DFT results

## vaporization of solid BiF₅ according to 2 BiF₅(s) → Bi₂F₁₀(g), chain structure, space group I4/m, 1 formula unit per primitive cell
rev-vdW-DF2 results
remark: this method missed its lab check on differences between like compounds; the crystal's bond lengths may be wrong, to judge by measurements
ΔZPE of sublimation: -1.5 kJ/mol

## solid Fe(C10H12O)(CO)3 (C10H12O has SMILES CC(=O)C=CC1=CCCC=C1), P21/c molecular crystal with 4 formula units in the primitive unit cell
rev-vdW-DF2 results
remark: this method missed its lab check on differences between like compounds
ΔZPE of sublimation: -4.5 kJ/mol

## solid Fe(C5H4SiMe3)2 (C5H4SiMe3 has SMILES C[Si](C)(C)c1cc[cH-]c1), molecular crystal, space group P21/c, 2 formula units per primitive cell
rev-vdW-DF2 results
remark: this method missed its lab check on differences between like compounds
ΔZPE of sublimation: -4.5 kJ/mol

## the sublimation Hf2(C6H15NSi)2(NMe2)4(s) → Hf2(C6H15NSi)2(NMe2)4(g) (C6H15NSi has SMILES CC(C)(C)[Si](C)(C)[N-2]), molecular crystal, space group P21/c, 2 formula units per primitive cell
rev-vdW-DF2 results
remark: this method missed its lab check on differences between like compounds
ΔZPE of sublimation: -4.0 kJ/mol

## solid Cr(C4H7)(C5H5)(CO)2 (C4H7 has SMILES C=C([CH2-])C), P21/c molecular crystal with 4 formula units in the primitive unit cell
rev-vdW-DF2 results
remark: this method missed its lab check on differences between like compounds
ΔZPE of sublimation: -4.3 kJ/mol

## sublimation 1/2 Os2(C5Me5)2H4(s) → OsC10H17(g), P2/c molecular crystal with 2 formula units in the primitive unit cell
rev-vdW-DF2 results
remark: this method missed its lab check on differences between like compounds
ΔZPE of sublimation: -7.3 kJ/mol

## solid Hf(C15H39N4Si3)(NHtBu) (C15H39N4Si3 has SMILES C[Si](C)(C)[N-]CCN(CC[N-][Si](C)(C)C)CC[N-][Si](C)(C)C), molecular crystal, space group Cc, 2 formula units per primitive cell, hypothetical packing copied from the Zr analogue, an ordered model of a disordered crystal
rev-vdW-DF2 results
remark: this method missed its lab check on differences between like compounds
ΔZPE of sublimation: -0.6 kJ/mol